- Gd7Ti8O26 (space group P1): HSE06, on the structure from r²SCAN+U, of the electrons alone, at long wavelengths birefringence 0.065, index of refraction (n) 2.138
- ZrMoO5 (space group C2/c), (130)-oriented surface: r2SCAN meta-GGA γ_surf 0.6 J/m^2
- Sc2BiSe (space group I41/amd): r2SCAN meta-GGA magnetization M 0.0 μ_B/atom
- chalcopyrite MgSnSb2: r²SCAN+rVV10 modulus of elasticity in shear 18 GPa, Young modulus 47 GPa
- CuMnVO4 (space group Cmcm): Boltzmann equation in the hybrid HSE06 mode-averaged relative phonon linewidth ⟨Γ/ω⟩ (HSE06 + BTE, 300 K) 19.14 %
- wurtzite ZnTe (space group P63mc): r²SCAN+rVV10 highest principal lattice thermal conductivity (LTC) at 300 K from an r2SCAN phonon BTE calculation 17.22 W/(m K)
- FeSi-type RuSi: r2SCAN meta-GGA aa component of the lattice thermal conductivity tensor at 300 K (BTE with r2SCAN force constants) 16.02 W/(m K), component of the lattice thermal conductivity tensor along b at 300 K (DFT-r2SCAN, BTE) 16.02 W/(m K), c-axis lattice thermal conductivity at 300 K from the Boltzmann transport equation with r2SCAN 16.02 W/(m K), Λ50 at 300 K (phonon BTE, r2SCAN) 72.5 nm, directionally averaged lattice thermal conductivity κl at 300 K for a monoisotopic composition (Peierls–Boltzmann equation, r2SCAN) 16.69 W/(m K), four-phonon contribution to the total scattering rate of heat-carrying phonons at 300 K (BTE, r2SCAN) 3.6 %
- orthorhombic CaBi2Ta2O9, temperature: 300, mass of: Ca, mass: 87.6: Boltzmann equation in r²SCAN, with Ca's mass set to 87.6 r2SCAN Boltzmann-transport lattice thermal conductivity κ_lat at 300 K, averaged over x, y and z, with the mass of one element artificially changed 1.50 W/(m K), largest eigenvalue of κ_lat (r2SCAN, phonon BTE, T = 300 K, one element's mass altered) 1.88 W/(m K), smallest principal component of the lattice thermal conductivity tensor at 300 K from the Boltzmann transport equation with r²SCAN and a modified mass for one element 0.82 W/(m K), κL,max/κL,min at 300 K (r²SCAN, BTE, mass of one element modified) 2.30, isotopically pure average lattice thermal conductivity at 300 K (r2SCAN, BTE, one element's mass changed) 1.50 W/(m K), average phonon linewidth-to-frequency ratio at 300 K from the r2SCAN Boltzmann transport equation with the mass of one element modified 4.50 %